monoclinic CeNbO$_{4}$ (cerium niobate) [C2/c], (010)-oriented surface, d$_{slab}$ = 5.6 Å / DFT (PBEsol) / total magnetic moment per atom: 0.17 μB per atom